Simulation summary

1. Co2PtNi8 (C2/m): PBEsol+SOC DOS within ~0.4 eV of E_F 1.340 states/eV per atom, maximum site-projected spin moment 1.750 Bohr magnetons, maximum absolute m_orb over all atomic sites 0.085 Bohr magnetons